crystal & symmetry & experimental value & method & remark & computed energy band gap [eV] \\
\hline
WReSi4 (tungsten rhenium silicide) & Cmmm, orthorhombic & - & DFT (r2SCAN) & - & 0.00 \\
Mg3Ga4O9 (magnesium gallium oxide) & C2/m, monoclinic & - & hybrid DFT (HSE06) & - & 3.94 \\
WTeSe & P-6m2, hexagonal & - & hybrid DFT (HSE06) & - & 0.88 \\
intermetallic CeRhPd6 & P4/mmm, tetragonal & - & DFT (r2SCAN) & - & 0.00 \\
ZnBePN3 & Cc, monoclinic & - & DD-r2SCANH with spin-orbit coupling & - & 6.41 \\
Pb2BeSi2O7 & P-42_1m, tetragonal & - & hybrid DFT (HSE06) & - & 4.44 \\
HfZr2Cl6 (hafnium zirconium chloride) & Cm, monoclinic & - & G0W0 with spin-orbit coupling & - & 1.48 \\
NiSnF8 (nickel tin fluoride) & P-1, triclinic & - & r2SCAN+rVV10 & - & 1.53 \\
Na3SeS2 & P-62m & - & hybrid DFT (HSE06) & - & 1.14 \\
In4Sn3O12 (indium tin oxide) & P-1, triclinic & In4Sn3O12 (phase not stated): optical gap 3.5 eV (film, 1e+21 carriers per cm³, 298 K, rough value, sputtered at room temperature, degenerate n-type, optical transmission) & DFT (r2SCAN) & - & 1.79 \\
NdCuS2 (neodymium copper sulfide) & P2_1/c, monoclinic & - & hybrid DFT (HSE06) & 4f levels left out & 2.07 \\
intermetallic HfNi & Pmma, orthorhombic & - & DFT (r2SCAN) & - & 0.00 \\
RbKLi2Mn4As4 & Cm, monoclinic & - & DFT (r2SCAN) & - & 0.47 \\
Tl2WO4 & P-3m1 & - & r2SCAN+rVV10 & - & 3.38 \\
SbP3N6 & P-43m, cubic & - & hybrid DFT (HSE06) & - & 4.13 \\
Pb2Bi2O4Te & I4/mmm & - & hybrid DFT (HSE06) & - & 0.37 \\
FeAs3 (iron arsenide) & C2/c, monoclinic & - & DFT (r2SCAN) & - & 0.38 \\
HgOS & R-3m, rhombohedral & - & hybrid DFT (HSE06) & - & 2.93 \\
Sr4GeTe2 & I-42d, tetragonal & - & DFT (r2SCAN) & - & 1.31 \\
SrCa2F6 (strontium calcium fluoride) & P-6, hexagonal & - & hybrid DFT (HSE06) & - & 9.24 \\
MgPdTeO6 & P312 & - & r2SCANh & - & 2.90 \\
RbLiO (rubidium lithium oxide) & I4_1/acd, tetragonal & - & hybrid DFT (HSE06) & - & 3.74 \\
Sr15PdTi16O48 (strontium palladium titanium oxide) & I4mm, tetragonal & - & hybrid DFT (HSE06) & - & 3.55 \\
ScNiSi & Pnma & - & DFT (r2SCAN) & - & 0.00 \\
Ag7CmTiV7O8F32 & P1 & - & DFT (r2SCAN) & - & 0.08 \\
AgCuZnSiTe4 & I-4, tetragonal & - & HSE06+D3 & - & 1.13 \\
Cs5Y6CuSe12 (cesium yttrium copper selenide) & P321, trigonal & - & hybrid DFT (HSE06) & - & 2.34 \\
Mg15Hf15VRuB64 & P6/mmm & - & DFT (r2SCAN) & - & 0.00 \\
HgMn6O13 (mercury manganese oxide) & P-1, triclinic & - & r2SCAN+U & - & 1.74 \\
Sr6PtTi5O18 (strontium platinum titanium oxide) & P-3, trigonal & - & hybrid DFT (HSE06) & - & 3.25 \\
Y3MnAl4O12 (yttrium manganese aluminum oxide) & Ibca, orthorhombic & - & r2SCAN+U & - & 1.21 \\
NdAsO3 & Pnma, orthorhombic & - & DFT (r2SCAN) & 4f levels left out & 2.88 \\